CoGa₃ [Pnma, orthorhombic]; r²SCAN; interband part of Im ε(ω) at a photon energy of 0.5 eV: 51; interband part of Im ε(ω) at a photon energy of 0.75 eV: 39; interband part of Im ε(ω) at a photon energy of 1 eV: 20; interband part of Im ε(ω) at a photon energy of 1.25 eV: 17; interband part of Im ε(ω) at a photon energy of 1.5 eV: 17; interband part of Im ε(ω) at a photon energy of 2 eV: 22
Fr₂RbAmCl₆ [Fm3̄m, cubic]; r2SCAN+rVV10; average partial charge on francium by Bader partitioning: 0.91 e; average partial charge on rubidium by Bader partitioning: 0.84 e; average partial charge on americium by Bader partitioning: 2.00 e; average partial charge on chlorine by Bader partitioning: -0.78 e